{"compound": "Cr3Se4", "space_group": "P-1, no. 2", "method": "PBEsol+DMFT", "theoretical band gap [eV]": 0.00}